First-principles data

## Ni substituting for Al at the Σ5 (210)[001] symmetric tilt grain boundary in L1_2-Al3Sc, solute coverage of one atom per 1.12 nm²
PBEsol results
remark: not checked against measurements
Rice-Wang change in cleavage work per impurity atom (negative when embrittling), impurity at its minimum-energy site on either cleaved surface: 1.03 eV